Calculated properties

When RhCl3 adsorbed on Rh(111) precovered with 9.9 CO per nm² (1.01 nm² cell) is calculated with rev-vdW-DF2 (remark: this method missed its lab check on clean surfaces; an adsorbed state may be short-lived; it may split as it lands), the change in adsorption energy from the clean surface (positive if weaker) is 2.99 eV.